Simulation summary

GGA-PBEsol predicts that the beryllium zinc sulfide Be2Zn5S7 (space group R3m, no. 160) (biaxially strained by +1% in the (0001) plane) has a conduction-band effective mass of 0.23 m₀. r²SCAN gives intermetallic Fe6Pt5Ni (space group Immm, no. 71) ((100) biaxial strain, ε∥ = +2%, ε⊥ = 0) a density of states within about 0.4 eV of the Fermi energy of 0.648 states/eV per atom, a spin polarisation near the Fermi level of -56.46 %, a maximum site-projected spin moment of 3.299 μ_B, a strain energy Es of 14.63 meV per atom and a mean in-plane stress (negative in compression) of 8.266 GPa.